DFT results

Within HSE06 on r2SCAN geometries, an In atom (neighbours O at 2.07, 2.09, 2.12 and 2.26 Å; nearest metal Ga at 2.81 Å; 2.02 Å from the defect) at an O vacancy holding one H (charge 0; as H on metal; the missing O was bonded to 2 In, 1 Ga and 1 Zn; nearest metals Zn at 1.9 Å, Ga at 1.9 Å, In at 2.0 Å, In at 2.4 Å and Zn at 3.2 Å) in amorphous InGaZnO4 (cooled at 3 K/ps) (remark: a learned potential made the glass; it may ionize in a larger cell; this form is never the stable one in HSE06) is found to have a s-orbital spin population in the atom's PAW sphere of 0.059 electrons, a p-orbital spin population in the atom's PAW sphere of 0.054 electrons and an atomic d spin population ρd within the PAW radius of 0.016 electrons.